First-principles data

Compound; Space group; Functional; Result
cobalt beryllium silicide (Co3BeSi4); C2/m, no. 12; DFT-PBEsol; atomic volume 12 Å³ per atom
BaMg2BiSb; P3m1; DFT-r2SCAN; atomic volume 33 Å³ per atom
Li3MgNO4U; Cm, no. 8; DFT-r2SCAN; ΔE_f -2.5 eV per atom
MgTe; F-43m; r²SCAN+rVV10 with the gap of HSE06, with independent particles; "optical constant k of the film at 193 nm 1.89; refractive index n of the film at 193 nm 2.20"